Relaxed structures from a DFT study of the aqueous equilibrium [Ru(C2H4NO2)(H2O)4]⁺ + C2H4NO2⁻ ⇌ [Ru(C2H4NO2)2(H2O)2] + 2 H2O; ligand, in any protonation state: glycinate

They can include metastable forms and fragments. Learned potentials proposed many of the starting structures.

A dissolved species (4 C, 12 H, 2 N, 6 O and 1 Ru atoms, singlet), relaxed in B3LYP-D4 in a continuum of water:
25
pbc="F F F"
Ru -0.603 -0.007 0.095
N 0.755 -0.13 -1.486
C 0.885 -1.547 -1.901
C -0.396 -2.34 -1.639
O -1.198 -1.863 -0.761
O -0.581 -3.414 -2.247
H 0.416 0.425 -2.277
H 1.683 0.241 -1.27
H 1.176 -1.642 -2.957
H 1.674 -2.016 -1.292
N 0.135 1.773 0.964
C 1.471 1.49 1.537
C 1.6 0.032 1.972
O 0.788 -0.803 1.433
O 2.49 -0.292 2.783
H -0.496 2.08 1.71
H 0.205 2.566 0.323
H 2.229 1.652 0.754
H 1.714 2.155 2.379
O -2.03 0.869 -1.302
O -2.098 0.012 1.718
H -2.686 1.455 -0.89
H -2.858 -0.567 1.548
H -1.723 -0.31 2.554
H -2.553 0.181 -1.747

A dissolved species (4 C, 14 H, 2 N, 7 O and 1 Ru atoms, singlet), relaxed in B3LYP-D4 in a continuum of water:
28
pbc="F F F"
Ru -0.679 -0.464 0.403
N -0.545 -0.016 -1.636
C -0.8 1.431 -1.816
C -0.369 2.231 -0.588
O -0.257 1.577 0.511
O -0.183 3.459 -0.686
H 0.416 -0.212 -1.944
H -1.172 -0.55 -2.241
H -0.304 1.831 -2.713
H -1.884 1.59 -1.933
N 1.345 -1.046 0.468
C 2.388 -0.015 0.634
C 2.678 0.759 -0.658
O 3.254 1.871 -0.53
O 2.366 0.216 -1.755
H 1.436 -1.714 1.238
H 1.575 -1.58 -0.377
H 2.091 0.683 1.427
H 3.341 -0.482 0.939
O -1.228 -2.567 0.223
O -0.781 -0.822 2.573
O -2.825 0.044 0.363
H -1.103 -3.063 1.05
H -0.716 -3.058 -0.44
H -0.129 -0.31 3.078
H -1.638 -0.583 2.962
H -2.982 0.999 0.272
H -3.294 -0.208 1.174

A dissolved species (4 C, 12 H, 2 N, 6 O and 1 Ru atoms, singlet), relaxed in B3LYP-D4 in a continuum of water:
25
pbc="F F F"
Ru -0.09 -0.277 0.365
N 0.885 -0.7 -1.427
C 2.343 -0.784 -1.172
C 2.648 -1.258 0.249
O 1.722 -1.1 1.12
O 3.775 -1.731 0.504
H 0.714 -0.014 -2.167
H 0.555 -1.595 -1.802
H 2.77 0.227 -1.263
H 2.853 -1.43 -1.901
N -1.784 0.653 -0.503
C -1.721 2.107 -0.226
C -0.287 2.588 -0.014
O 0.587 1.694 0.271
O -0.034 3.807 -0.087
H -2.682 0.288 -0.175
H -1.785 0.501 -1.515
H -2.262 2.312 0.71
H -2.198 2.701 -1.02
O -0.816 -2.332 0.407
O -0.998 0.135 2.338
H -0.26 -2.896 0.97
H -1.714 -2.433 0.76
H -1.81 -0.37 2.504
H -0.41 -0.094 3.076

A dissolved species (4 C, 12 H, 2 N, 6 O and 1 Ru atoms, singlet), relaxed in B3LYP-D4 in a continuum of water:
25
pbc="F F F"
Ru 0.17 -0.439 0.109
N -1.491 -1.004 -1.1
C -1.775 0.118 -2.023
C -0.519 0.928 -2.343
O 0.455 0.839 -1.511
O -0.501 1.657 -3.353
H -2.34 -1.235 -0.579
H -1.268 -1.842 -1.644
H -2.474 0.81 -1.528
H -2.246 -0.217 -2.959
N 1.763 0.367 1.274
C 1.36 1.722 1.711
C -0.158 1.857 1.837
O -0.872 1.01 1.189
O -0.635 2.787 2.516
H 1.929 -0.221 2.095
H 2.661 0.422 0.79
H 1.835 2.016 2.659
H 1.674 2.446 0.943
O 1.369 -1.919 -0.958
O -0.155 -1.805 1.785
H 0.913 -2.758 -1.14
H 1.636 -1.59 -1.833
H -0.641 -1.369 2.505
H -0.691 -2.581 1.557

A dissolved species (4 C, 12 H, 2 N, 6 O and 1 Ru atoms, singlet), relaxed in B3LYP-D4 in a continuum of water:
25
pbc="F F F"
Ru -0.093 -0.275 0.365
N 0.886 -0.706 -1.424
C 2.342 -0.796 -1.163
C 2.64 -1.273 0.259
O 1.711 -1.109 1.126
O 3.762 -1.752 0.518
H 0.721 -0.018 -2.164
H 0.553 -1.598 -1.8
H 2.775 0.213 -1.252
H 2.852 -1.444 -1.891
N -1.779 0.664 -0.508
C -1.709 2.118 -0.228
C -0.272 2.591 -0.018
O 0.596 1.692 0.27
O -0.011 3.808 -0.094
H -2.681 0.304 -0.187
H -1.774 0.515 -1.521
H -2.247 2.322 0.711
H -2.185 2.716 -1.019
O -0.831 -2.325 0.411
O -0.999 0.146 2.336
H -0.213 -2.909 0.883
H -1.678 -2.432 0.873
H -1.884 -0.239 2.446
H -0.48 -0.215 3.072

A dissolved species with 12 outer waters (4 C, 36 H, 2 N, 18 O and 1 Ru atoms, singlet), relaxed in B3LYP-D4 in a continuum of water:
61
pbc="F F F"
Ru -0.561 -0.023 -0.36
N 0.812 -0.295 -1.92
C 2.173 -0.396 -1.353
C 2.152 -1.025 0.034
O 1.049 -0.961 0.672
O 3.195 -1.538 0.505
H 0.767 0.475 -2.598
H 0.606 -1.155 -2.439
H 2.585 0.618 -1.229
H 2.86 -0.956 -2.004
N -1.976 1.061 -1.494
C -1.966 2.468 -1.038
C -0.615 2.86 -0.458
O 0.159 1.914 -0.095
O -0.326 4.077 -0.338
H -2.927 0.691 -1.445
H -1.703 1.04 -2.48
H -2.698 2.587 -0.225
H -2.242 3.171 -1.838
O -1.358 -2.025 -0.668
O -1.876 0.314 1.369
H -1.334 -2.554 0.168
H -2.321 -1.942 -0.889
H -2.533 -0.397 1.544
H -1.349 0.407 2.204
O 3.247 -2.823 2.948
H 3.462 -3.747 2.754
H 3.231 -2.374 2.066
O 1.581 2.085 2.252
H 1.55 3.062 2.337
H 1.161 1.951 1.372
O 0.553 -2.057 3.028
H 1.407 -2.48 3.262
H 0.77 -1.638 2.151
O -3.646 -1.771 1.762
H -4.214 -1.817 2.544
H -2.946 -2.459 1.878
O 5.562 -1.646 -0.877
H 5.841 -2.571 -0.81
H 4.695 -1.612 -0.404
O -0.02 1.97 -3.736
H 0.071 2.928 -3.518
H 0.207 1.908 -4.675
O -1.434 -3.354 1.729
H -1.387 -4.32 1.766
H -0.694 -3.011 2.297
O -0.31 0.571 3.591
H 0.398 1.14 3.201
H 0.064 -0.337 3.584
O 0.237 4.665 -3.023
H -0.456 5.213 -3.423
H 0.009 4.627 -2.068
O 1.17 4.848 1.851
H 0.689 4.595 1.025
H 1.965 5.31 1.547
O -4.01 -1.574 -0.953
H -4.099 -1.658 0.024
H -4.572 -2.271 -1.322
O 0.176 -3.287 -2.572
H -0.446 -2.916 -1.904
H -0.387 -3.564 -3.309

A dissolved species (2 C, 12 H, 1 N, 6 O and 1 Ru atoms, charge +1, singlet), relaxed in B3LYP-D4 in a continuum of water:
22
pbc="F F F"
Ru 0.409 0.258 0.235
N -1.603 -0.285 0.327
C -1.945 -1.06 -0.89
C -1.045 -0.691 -2.067
O 0.066 -0.111 -1.781
O -1.389 -0.991 -3.225
H -1.86 -0.827 1.156
H -2.178 0.563 0.363
H -1.775 -2.129 -0.685
H -3.001 -0.94 -1.174
O -0.226 2.285 -0.061
O 2.523 0.808 0.015
O 0.701 0.687 2.347
O 0.987 -1.786 0.558
H -0.019 2.622 -0.948
H 0.199 0.105 2.941
H 0.812 -2.356 -0.21
H 2.67 1.768 -0.032
H 2.932 0.455 -0.792
H 1.936 -1.891 0.736
H 1.625 0.597 2.633
H 0.18 2.919 0.553

A dissolved species (2 C, 14 H, 1 N, 7 O and 1 Ru atoms, charge +1, singlet), relaxed in B3LYP-D4 in a continuum of water:
25
pbc="F F F"
Ru 0.703 0.015 -0.027
N -0.957 1.195 -0.568
C -2.26 0.513 -0.72
C -2.59 -0.259 0.564
O -2.843 -1.491 0.465
O -2.535 0.385 1.651
H -1.064 1.945 0.123
H -0.74 1.674 -1.447
H -2.199 -0.175 -1.572
H -3.064 1.243 -0.912
O 2.448 -1.177 0.536
O 1.723 1.871 0.305
O 1.293 0.017 -2.088
O -0.239 -1.88 -0.408
O 0.133 0.093 2.035
H 3.044 -1.374 -0.205
H 3.012 -0.756 1.206
H 1.72 2.129 1.243
H 2.662 1.852 0.053
H 0.962 -0.763 -2.565
H 2.254 0.007 -2.226
H 0.23 -2.598 0.048
H -1.182 -1.955 -0.125
H 0.334 -0.724 2.52
H -0.847 0.214 2.111

A dissolved species (2 C, 12 H, 1 N, 6 O and 1 Ru atoms, charge +1, singlet), relaxed in B3LYP-D4 in a continuum of water:
22
pbc="F F F"
Ru -0.353 0.23 -0.25
N 0.597 -0.412 1.493
C 1.626 -1.42 1.137
C 2.128 -1.237 -0.294
O 3.196 -1.772 -0.643
O 1.379 -0.556 -1.085
H -0.032 -0.807 2.197
H 1.048 0.388 1.947
H 2.475 -1.405 1.836
H 1.17 -2.421 1.186
O 0.669 2.103 -0.033
O -2.153 1.012 0.689
O -1.241 0.828 -2.166
O -1.335 -1.672 -0.433
H 1.467 2.157 -0.586
H 0.136 2.876 -0.281
H -1.98 1.643 1.406
H -2.748 1.481 0.081
H -0.598 0.866 -2.892
H -1.657 1.706 -2.154
H -1.698 -1.822 -1.322
H -2.094 -1.765 0.166

A dissolved species (2 C, 12 H, 1 N, 6 O and 1 Ru atoms, charge +1, singlet), relaxed in B3LYP-D4 in a continuum of water:
22
pbc="F F F"
Ru -0.452 -0.039 0.242
N 1.605 0.279 0.109
C 2.038 0.022 -1.286
C 1.115 -0.97 -1.992
O -0.055 -1.128 -1.483
O 1.503 -1.544 -3.025
H 1.912 1.214 0.391
H 2.086 -0.369 0.739
H 1.982 0.964 -1.852
H 3.077 -0.336 -1.335
O -2.61 -0.439 0.241
O -0.028 -1.799 1.392
O -0.833 1.713 -0.939
O -0.819 1.067 2.079
H -2.867 -1.181 -0.33
H -1.513 1.743 1.992
H -1.774 1.82 -1.157
H -0.28 -2.62 0.939
H -0.043 1.548 2.408
H -2.971 -0.659 1.115
H -0.583 2.541 -0.497
H -0.489 -1.829 2.247

A dissolved species (2 C, 12 H, 1 N, 6 O and 1 Ru atoms, charge +1, singlet), relaxed in B3LYP-D4 in a continuum of water:
22
pbc="F F F"
Ru -0.355 0.229 -0.254
N 0.6 -0.41 1.489
C 1.634 -1.412 1.132
C 2.134 -1.227 -0.299
O 3.203 -1.757 -0.65
O 1.38 -0.549 -1.09
H -0.029 -0.81 2.19
H 1.046 0.39 1.948
H 2.483 -1.392 1.829
H 1.184 -2.415 1.181
O 0.649 2.111 -0.038
O -2.156 0.999 0.693
O -1.237 0.82 -2.173
O -1.321 -1.68 -0.437
H 1.533 2.104 -0.444
H 0.185 2.854 -0.458
H -1.979 1.635 1.405
H -2.759 1.463 0.089
H -0.579 1.094 -2.833
H -1.856 1.567 -2.115
H -1.681 -1.835 -1.326
H -2.079 -1.783 0.162

A dissolved species with 12 outer waters (2 C, 36 H, 1 N, 18 O and 1 Ru atoms, charge +1, singlet), relaxed in B3LYP-D4 in a continuum of water:
58
pbc="F F F"
Ru -0.554 -0.646 0.347
N 0.308 -0.939 2.23
C 1.083 -2.198 2.206
C 1.633 -2.485 0.815
O 2.598 -3.265 0.682
O 1.042 -1.912 -0.171
H -0.374 -0.968 2.998
H 0.935 -0.162 2.456
H 1.907 -2.195 2.934
H 0.413 -3.033 2.463
O 0.697 1.097 0.031
O -2.191 0.623 1.007
O -1.368 -0.464 -1.707
O -1.734 -2.414 0.677
H 1.499 0.814 -0.468
H 0.268 1.766 -0.567
H -1.922 1.225 1.749
H -2.532 1.187 0.271
H -0.684 -0.156 -2.356
H -2.051 0.243 -1.719
H -2.083 -2.749 -0.185
H -2.52 -2.206 1.234
O 1.241 2.222 2.459
H 1.643 3.101 2.397
H 1.131 1.909 1.528
O 0.615 5.277 -2.15
H 1.581 5.313 -2.244
H 0.278 5.725 -2.943
O -1.882 -0.502 4.386
H -1.718 0.409 4.064
H -2.578 -0.84 3.787
O 4.054 -3.519 -1.587
H 3.482 -3.781 -2.324
H 3.448 -3.43 -0.805
O -1.354 1.987 3.162
H -1.754 2.829 3.424
H -0.396 2.175 2.982
O -3.629 -1.287 2.281
H -4.595 -1.318 2.219
H -3.34 -0.482 1.787
O 2.489 -0.127 -1.622
H 3.445 -0.332 -1.77
H 2.103 -0.938 -1.221
O 5.033 -1.014 -2.07
H 5.688 -0.809 -1.386
H 4.755 -1.949 -1.892
O 0.539 0.59 -3.32
H 1.365 0.317 -2.84
H 0.66 0.346 -4.249
O -0.373 2.736 -1.833
H 0.002 3.637 -1.985
H -0.036 2.156 -2.551
O -2.378 -2.994 -1.903
H -3.315 -2.995 -2.15
H -2.075 -2.063 -2.031
O -2.84 1.834 -1.307
H -2.04 2.359 -1.563
H -3.616 2.296 -1.656

A dissolved species (4 C, 12 H, 2 N, 6 O and 1 Ru atoms, singlet), relaxed in B3LYP-D4 in a continuum of water:
25
pbc="F F F"
Ru -0.18 -0.012 0.429
N 0.702 -1.825 -0.22
C 2.17 -1.636 -0.302
C 2.545 -0.176 -0.543
O 1.655 0.704 -0.263
O 3.689 0.102 -0.956
H 0.5 -2.632 0.375
H 0.343 -2.076 -1.145
H 2.627 -2.27 -1.076
H 2.615 -1.919 0.665
N -1.063 0.482 -1.394
C -1.236 1.953 -1.461
C -1.426 2.571 -0.074
O -0.995 1.89 0.922
O -1.943 3.702 0.021
H -1.979 0.03 -1.472
H -0.533 0.17 -2.212
H -2.071 2.241 -2.116
H -0.317 2.393 -1.877
O -2.1 -0.791 1.104
O 0.72 -0.397 2.409
H -2.616 -0.106 1.56
H -2.03 -1.519 1.742
H 0.375 -1.197 2.839
H 0.551 0.317 3.045

A dissolved species (4 C, 14 H, 2 N, 7 O and 1 Ru atoms, singlet), relaxed in B3LYP-D4 in a continuum of water:
28
pbc="F F F"
Ru 0.202 -0.508 -0.577
N -1.548 0.692 -0.795
C -1.807 1.802 0.14
C -2.23 1.373 1.55
O -2.352 2.295 2.392
O -2.466 0.147 1.781
H -1.528 1.091 -1.739
H -2.369 0.078 -0.794
H -2.616 2.449 -0.24
H -0.906 2.427 0.216
N 1.205 0.577 0.907
C 2.206 -0.299 1.562
C 2.708 -1.396 0.625
O 1.962 -1.681 -0.376
O 3.777 -1.981 0.891
H 0.612 0.99 1.63
H 1.684 1.369 0.467
H 3.056 0.275 1.958
H 1.721 -0.807 2.41
O -0.812 -1.66 0.911
O 1.259 0.684 -2.035
O -0.704 -1.783 -2.127
H -1.518 -1.037 1.265
H -1.289 -2.412 0.525
H 2.056 0.237 -2.363
H 0.747 0.903 -2.83
H -0.119 -2.507 -2.406
H -0.932 -1.32 -2.95

A dissolved species (4 C, 16 H, 2 N, 8 O and 1 Ru atoms, singlet), relaxed in B3LYP-D4 in a continuum of water:
31
pbc="F F F"
Ru -0.017 0.954 -0.037
N -1.228 -0.673 -0.651
C -1.49 -1.74 0.34
C -2.151 -1.149 1.592
O -3.153 -0.396 1.41
O -1.645 -1.418 2.713
H -2.135 -0.289 -0.939
H -0.856 -1.112 -1.497
H -2.169 -2.501 -0.081
H -0.544 -2.225 0.601
N 1.759 0.251 -0.95
C 1.953 -1.152 -1.363
C 2.136 -2.137 -0.204
O 2.121 -3.355 -0.503
O 2.338 -1.676 0.961
H 2.546 0.506 -0.344
H 1.879 0.831 -1.786
H 1.11 -1.477 -1.986
H 2.858 -1.241 -1.989
O 1.176 2.696 0.555
O -1.78 1.87 0.893
O -0.52 1.911 -1.905
O 0.627 0.097 1.819
H -0.25 2.843 -1.943
H 1.685 2.524 1.365
H 1.32 -0.583 1.568
H -2.228 2.482 0.287
H 0.63 3.471 0.768
H -2.448 1.17 1.103
H -1.469 1.918 -2.112
H -0.056 -0.402 2.312

A dissolved species (4 C, 12 H, 2 N, 6 O and 1 Ru atoms, singlet), relaxed in B3LYP-D4 in a continuum of water:
25
pbc="F F F"
Ru -0.331 0.139 0.322
N -0.37 2.13 -0.439
C 0.917 2.375 -1.126
C 2.051 1.535 -0.538
O 1.715 0.489 0.127
O 3.233 1.866 -0.753
H -1.14 2.328 -1.081
H -0.477 2.795 0.332
H 1.203 3.437 -1.115
H 0.816 2.068 -2.179
N -0.117 -1.899 0.905
C 0.345 -2.658 -0.278
C -0.123 -2.021 -1.587
O -0.448 -0.78 -1.544
O -0.133 -2.704 -2.629
H 0.532 -2.053 1.68
H -1.014 -2.278 1.222
H 0.032 -3.712 -0.248
H 1.446 -2.638 -0.299
O -2.496 -0.106 0.486
O -0.215 1.069 2.298
H -2.863 -0.526 -0.309
H -2.787 -0.672 1.221
H 0.696 1.335 2.507
H -0.474 0.48 3.024

A dissolved species with 12 outer waters (4 C, 36 H, 2 N, 18 O and 1 Ru atoms, singlet), relaxed in B3LYP-D4 in a continuum of water:
61
pbc="F F F"
Ru 0.414 -0.344 0.173
N 1.617 -1.932 -0.52
C 3.001 -1.76 -0.025
C 3.3 -0.325 0.391
O 2.296 0.43 0.635
O 4.488 0.047 0.513
H 1.27 -2.847 -0.223
H 1.624 -1.96 -1.546
H 3.746 -2.089 -0.763
H 3.144 -2.372 0.879
N 0.448 0.796 -1.589
C 0.244 2.222 -1.252
C -0.617 2.39 -0.007
O -0.668 1.388 0.786
O -1.201 3.477 0.2
H -0.292 0.506 -2.233
H 1.332 0.695 -2.102
H -0.196 2.788 -2.085
H 1.22 2.675 -1.02
O -1.501 -1.224 -0.375
O 0.367 -1.431 2.09
H -2.223 -0.547 -0.397
H -1.773 -1.873 0.321
H -0.447 -1.98 2.127
H 0.299 -0.817 2.863
O 5.54 -0.166 -2.037
H 5.913 -1.049 -2.184
H 5.292 -0.151 -1.084
O 2.978 0.214 -3.169
H 2.538 -0.648 -3.325
H 3.858 0.007 -2.785
O -2.189 1.255 2.951
H -1.654 1.286 2.111
H -2.533 2.175 3.005
O -1.267 -1.885 -2.994
H -1.823 -2.641 -3.234
H -1.36 -1.781 -2.013
O 0.088 0.329 4.157
H -0.088 -0.102 5.006
H -0.774 0.728 3.883
O -2.703 3.936 2.441
H -3.585 4.187 2.127
H -2.173 3.774 1.617
O 1.398 -2.056 -3.602
H 1.624 -2.971 -3.824
H 0.425 -2.052 -3.424
O -3.429 0.693 -0.534
H -3.284 1.364 0.153
H -4.357 0.427 -0.442
O 2.28 2.882 1.832
H 3.185 3.104 2.096
H 2.358 2.002 1.393
O -2.077 -2.68 1.817
H -2.378 -3.596 1.912
H -2.774 -2.101 2.231
O -3.823 -0.898 2.839
H -4.523 -0.72 2.194
H -3.281 -0.065 2.869
O -2.422 0.709 -3.231
H -2.781 0.791 -2.325
H -2.09 -0.211 -3.271
